## orthorhombic KMnO2 (space group Cmcm, no. 63)
a learned potential, on slabs that it relaxed and DFT didn't results
⟨γ⟩_Wulff (MLIP-relaxed slabs, not DFT-relaxed): 0.38 J/m2
area fraction of the dominant facet family in the Wulff shape (MLIP-relaxed slabs, no DFT relaxation): 70 %
flatness of the Wulff polyhedron based on surface slabs relaxed only with a machine-learned force field: 2.36
equilibrium morphology elongation (slabs optimised with an ML potential, not with DFT): 1.96
Wulff shape sphericity (MLIP-relaxed slabs, no DFT relaxation): 0.71

## tetragonal Nd2Co2Al (space group P4/mbm, no. 127), face: (0 0 1)
a learned potential, on slabs that it relaxed and DFT didn't results
⟨γ⟩_Wulff (MLIP-relaxed slabs, not DFT-relaxed): 1.30 J/m2
area fraction of the dominant facet family in the Wulff shape (MLIP-relaxed slabs, no DFT relaxation): 29 %
flatness of the Wulff polyhedron based on surface slabs relaxed only with a machine-learned force field: 1.02
equilibrium morphology elongation (slabs optimised with an ML potential, not with DFT): 1
Wulff shape sphericity (MLIP-relaxed slabs, no DFT relaxation): 0.98
area fraction of {001} facets in the Wulff shape (MLIP-relaxed slabs, no DFT relaxation): 4 %

## La3BiN (space group Cmcm)
a learned potential, on slabs that it relaxed and DFT didn't results
⟨γ⟩_Wulff (MLIP-relaxed slabs, not DFT-relaxed): 0.75 J/m2
area fraction of the dominant facet family in the Wulff shape (MLIP-relaxed slabs, no DFT relaxation): 36 %
flatness of the Wulff polyhedron based on surface slabs relaxed only with a machine-learned force field: 1.39
equilibrium morphology elongation (slabs optimised with an ML potential, not with DFT): 1.02
Wulff shape sphericity (MLIP-relaxed slabs, no DFT relaxation): 0.90

## orthorhombic Ba4La2Fe3GaO12F2 (space group Pmma, no. 51)
a learned potential, on slabs that it relaxed and DFT didn't results
⟨γ⟩_Wulff (MLIP-relaxed slabs, not DFT-relaxed): 0.77 J/m2
area fraction of the dominant facet family in the Wulff shape (MLIP-relaxed slabs, no DFT relaxation): 56 %
flatness of the Wulff polyhedron based on surface slabs relaxed only with a machine-learned force field: 2.47
equilibrium morphology elongation (slabs optimised with an ML potential, not with DFT): 1.01
Wulff shape sphericity (MLIP-relaxed slabs, no DFT relaxation): 0.78

## tetragonal Ba11Ir4O24 (space group I4_1/a, no. 88)
a learned potential, on slabs that it relaxed and DFT didn't results
⟨γ⟩_Wulff (MLIP-relaxed slabs, not DFT-relaxed): 0.90 J/m2
area fraction of the dominant facet family in the Wulff shape (MLIP-relaxed slabs, no DFT relaxation): 61 %
flatness of the Wulff polyhedron based on surface slabs relaxed only with a machine-learned force field: 1
equilibrium morphology elongation (slabs optimised with an ML potential, not with DFT): 1.01
Wulff shape sphericity (MLIP-relaxed slabs, no DFT relaxation): 0.94

## tetragonal indium antimonate (space group P4/m, no. 83)
a learned potential, on slabs that it relaxed and DFT didn't results
⟨γ⟩_Wulff (MLIP-relaxed slabs, not DFT-relaxed): 0.75 J/m2
area fraction of the dominant facet family in the Wulff shape (MLIP-relaxed slabs, no DFT relaxation): 66 %
flatness of the Wulff polyhedron based on surface slabs relaxed only with a machine-learned force field: 1
equilibrium morphology elongation (slabs optimised with an ML potential, not with DFT): 1.82
Wulff shape sphericity (MLIP-relaxed slabs, no DFT relaxation): 0.84

## orthorhombic Mo13S25 (space group Pmma, no. 51)
a learned potential, on slabs that it relaxed and DFT didn't results
⟨γ⟩_Wulff (MLIP-relaxed slabs, not DFT-relaxed): 1.09 J/m2
area fraction of the dominant facet family in the Wulff shape (MLIP-relaxed slabs, no DFT relaxation): 50 %
flatness of the Wulff polyhedron based on surface slabs relaxed only with a machine-learned force field: 1.41
equilibrium morphology elongation (slabs optimised with an ML potential, not with DFT): 1.44
Wulff shape sphericity (MLIP-relaxed slabs, no DFT relaxation): 0.87

## KGaSiTe4 (space group P4/nbm)
a learned potential, on slabs that it relaxed and DFT didn't results
⟨γ⟩_Wulff (MLIP-relaxed slabs, not DFT-relaxed): 0.27 J/m2
area fraction of the dominant facet family in the Wulff shape (MLIP-relaxed slabs, no DFT relaxation): 43 %
flatness of the Wulff polyhedron based on surface slabs relaxed only with a machine-learned force field: 1
equilibrium morphology elongation (slabs optimised with an ML potential, not with DFT): 2.33
Wulff shape sphericity (MLIP-relaxed slabs, no DFT relaxation): 0.85

## tetragonal Ba2Nb7O10 (space group I4/mmm, no. 139)
a learned potential, on slabs that it relaxed and DFT didn't results
⟨γ⟩_Wulff (MLIP-relaxed slabs, not DFT-relaxed): 1.20 J/m2
area fraction of the dominant facet family in the Wulff shape (MLIP-relaxed slabs, no DFT relaxation): 52 %
flatness of the Wulff polyhedron based on surface slabs relaxed only with a machine-learned force field: 2.04
equilibrium morphology elongation (slabs optimised with an ML potential, not with DFT): 1
Wulff shape sphericity (MLIP-relaxed slabs, no DFT relaxation): 0.79

## tetragonal KSe2 (space group I4/mcm, no. 140)
a learned potential, on slabs that it relaxed and DFT didn't results
⟨γ⟩_Wulff (MLIP-relaxed slabs, not DFT-relaxed): 0.08 J/m2
area fraction of the dominant facet family in the Wulff shape (MLIP-relaxed slabs, no DFT relaxation): 94 %
flatness of the Wulff polyhedron based on surface slabs relaxed only with a machine-learned force field: 1
equilibrium morphology elongation (slabs optimised with an ML potential, not with DFT): 2.28
Wulff shape sphericity (MLIP-relaxed slabs, no DFT relaxation): 0.85

## cubic Ti12SiO4N12 (space group I-43m, no. 217), face: (1 0 0)
a learned potential, on slabs that it relaxed and DFT didn't results
⟨γ⟩_Wulff (MLIP-relaxed slabs, not DFT-relaxed): 1.37 J/m2
area fraction of the dominant facet family in the Wulff shape (MLIP-relaxed slabs, no DFT relaxation): 100 %
flatness of the Wulff polyhedron based on surface slabs relaxed only with a machine-learned force field: 1
equilibrium morphology elongation (slabs optimised with an ML potential, not with DFT): 1
Wulff shape sphericity (MLIP-relaxed slabs, no DFT relaxation): 0.81
area fraction of {100} facets in the Wulff shape (MLIP-relaxed slabs, no DFT relaxation): 100 %

## tetragonal KCuIn2S4 (space group I-42m, no. 121), face: (0 0 1)
a learned potential, on slabs that it relaxed and DFT didn't results
⟨γ⟩_Wulff (MLIP-relaxed slabs, not DFT-relaxed): 0.25 J/m2
area fraction of the dominant facet family in the Wulff shape (MLIP-relaxed slabs, no DFT relaxation): 59 %
flatness of the Wulff polyhedron based on surface slabs relaxed only with a machine-learned force field: 1.32
equilibrium morphology elongation (slabs optimised with an ML potential, not with DFT): 1
Wulff shape sphericity (MLIP-relaxed slabs, no DFT relaxation): 0.81
area fraction of {001} facets in the Wulff shape (MLIP-relaxed slabs, no DFT relaxation): 38 %

## tetragonal manganese dioxide (space group I4/m, no. 87)
a learned potential, on slabs that it relaxed and DFT didn't results
⟨γ⟩_Wulff (MLIP-relaxed slabs, not DFT-relaxed): 1.14 J/m2
area fraction of the dominant facet family in the Wulff shape (MLIP-relaxed slabs, no DFT relaxation): 34 %
flatness of the Wulff polyhedron based on surface slabs relaxed only with a machine-learned force field: 1
equilibrium morphology elongation (slabs optimised with an ML potential, not with DFT): 1.62
Wulff shape sphericity (MLIP-relaxed slabs, no DFT relaxation): 0.91

## Mg2Cu3Si (space group P63/mmc), face: (0 0 1)
a learned potential, on slabs that it relaxed and DFT didn't results
⟨γ⟩_Wulff (MLIP-relaxed slabs, not DFT-relaxed): 1.44 J/m2
area fraction of the dominant facet family in the Wulff shape (MLIP-relaxed slabs, no DFT relaxation): 42 %
flatness of the Wulff polyhedron based on surface slabs relaxed only with a machine-learned force field: 1.01
equilibrium morphology elongation (slabs optimised with an ML potential, not with DFT): 1
Wulff shape sphericity (MLIP-relaxed slabs, no DFT relaxation): 0.96
area fraction of {001} facets in the Wulff shape (MLIP-relaxed slabs, no DFT relaxation): 3 %

## Pb2HfO4 (space group P42/mbc)
a learned potential, on slabs that it relaxed and DFT didn't results
⟨γ⟩_Wulff (MLIP-relaxed slabs, not DFT-relaxed): 0.63 J/m2
area fraction of the dominant facet family in the Wulff shape (MLIP-relaxed slabs, no DFT relaxation): 38 %
flatness of the Wulff polyhedron based on surface slabs relaxed only with a machine-learned force field: 1
equilibrium morphology elongation (slabs optimised with an ML potential, not with DFT): 2.21
Wulff shape sphericity (MLIP-relaxed slabs, no DFT relaxation): 0.87

## tetragonal La10Ru7Rh3Si10 (space group P-4m2, no. 115)
a learned potential, on slabs that it relaxed and DFT didn't results
⟨γ⟩_Wulff (MLIP-relaxed slabs, not DFT-relaxed): 1.16 J/m2
area fraction of the dominant facet family in the Wulff shape (MLIP-relaxed slabs, no DFT relaxation): 50 %
flatness of the Wulff polyhedron based on surface slabs relaxed only with a machine-learned force field: 2.33
equilibrium morphology elongation (slabs optimised with an ML potential, not with DFT): 1
Wulff shape sphericity (MLIP-relaxed slabs, no DFT relaxation): 0.82